DFT results

Mg2CdZnSe4 in I-42m, (100) surface, 8.9 Å film | GGA-PBEsol | surface energy 1.09 J/m²
Zr4InTe8 in R-3m, neutral C interstitial, 26-atom cell, from the pure elements | PET-OMAD-S (machine-learned potential) | formation energy 1.86 eV
C₂CuK in P4₂/mmc, No. 131, neutral K vacancy (V(K)), periodic cell with 32 atoms | r²SCAN | net spin moment of the cell 1 μB | largest spin moment on one atom 0.074 μB
(110) Ni₂W surface in Immm, No. 71, slab thickness = 10.6 Å | WC | density of states within about 0.2 eV of the Fermi level 0.729 states/eV per atom
O₂Si in Ibam, No. 72, Bi replacing Si (Bi(Si)) (site 1 of 2), sublattice concentration 1/12 | DD-r2SCANH | computed gap between filled and empty levels 4.671 eV | net spin moment of the cell 1 μB | largest spin moment on one atom 0.300 μB
(100) CaCu₂GeSe₄ surface in I-42m, No. 121, slab thickness = 9.1 Å | r²SCAN | computed smallest direct gap 1.145 eV
Ag₆CsRbS₂Te₂ in Cm, No. 8 | HSE | density 4.526 g/cm³ | mean distance to the nearest neighbour 2.668 Å | lattice constant a 17.24 Å | lattice constant b 6.052 Å | lattice constant c 10.48 Å | β of the conventional cell 127.3 °
NiYb in Pnma, (010) surface, 11.7 Å film | r²SCAN | surface energy 1.24 J/m²